Computed values

[DFT-r2SCAN] SrCaRu2P2 (Imma): density of states within about 0.4 eV of the Fermi level = 0.508 states/eV per atom, highest zone-centre vibration of the computed cell = 389.5 cm⁻¹
[DFT-r2SCAN] rock-salt ZrO (Fm-3m): density of states within about 0.4 eV of the Fermi level = 0.460 states/eV per atom, highest zone-centre vibration of the computed cell = 403.4 cm⁻¹
[DFT-PBEsol] GeSi5C5Sn (P3m1): density of states within about 0.4 eV of the Fermi level = 0.127 states/eV per atom
[r2SCAN+rVV10] LaCo2Ga5 (Immm): density of states within about 0.4 eV of the Fermi level = 0.524 states/eV per atom
[DFT-PBEsol] CrAu5 (Cmmm), -2.25% biaxial strain in the (001) plane: density of states within about 0.4 eV of the Fermi level = 0.426 states/eV per atom, highest zone-centre vibration of the computed cell = 199.3 cm⁻¹, largest spin moment on one atom = 3.635 μB, energy relative to the unstrained cell = 6.490 meV/atom, mean in-plane stress, positive in tension = -2.965 GPa
[DFT-HSE06] HgAu5Cu2 (I4/mmm): density of states within about 0.4 eV of the Fermi level = 0.248 states/eV per atom, highest zone-centre vibration of the computed cell = 169.6 cm⁻¹
[DFT-r2SCAN] Ta2Ru6AlZn3 (I4mm): density of states within about 0.4 eV of the Fermi level = 0.646 states/eV per atom, highest zone-centre vibration of the computed cell = 316.5 cm⁻¹, energy of mixing from TaRu3Al2 and TaRu3Zn2 in the P4/mmm structure = 6.933 meV/atom
[BLYP] Ti3TaNb2Mo3Al3 (Cmm2): density of states within about 0.4 eV of the Fermi level = 0.624 states/eV per atom
[DFT-PBEsol] V8NiPd2Pt (C2/m): density of states within about 0.4 eV of the Fermi level = 1.032 states/eV per atom, shear modulus (Hill average) = 59.57 GPa, Young's modulus (Hill average) = 164.0 GPa, highest zone-centre vibration of the computed cell = 310.9 cm⁻¹, energy of mixing from V4NiPd and V4PdPt in the Cmmm structure = 5.473 meV/atom, Poisson's ratio (Hill average) = 0.376
[DFT-r2SCAN] Nb5Ge (P2/m): density of states within about 0.4 eV of the Fermi level = 0.793 states/eV per atom
[DFT (LDA)] rock-salt VN (Fm-3m): density of states within about 0.4 eV of the Fermi level = 0.799 states/eV per atom, highest zone-centre vibration of the computed cell = 550.8 cm⁻¹
[DFT-r2SCAN] W6AlGa2C3 (Cm): density of states within about 0.4 eV of the Fermi level = 0.567 states/eV per atom, energy of mixing from W2GaC and W2AlC in the R3m structure = 3.230 meV/atom
[DFT-r2SCAN] Zr2CO (P4/mmm): density of states within about 0.4 eV of the Fermi level = 0.347 states/eV per atom, highest zone-centre vibration of the computed cell = 541.3 cm⁻¹
[HISS] Al5N2Sb3 (Imm2): density of states within about 0.4 eV of the Fermi level = 0.086 states/eV per atom
[DFT-HSE06] Sc2Au3Ag (P4mm): density of states within about 0.4 eV of the Fermi level = 0.279 states/eV per atom
[MS0] Ta6As5P (P-62m): density of states within about 0.4 eV of the Fermi level = 0.172 states/eV per atom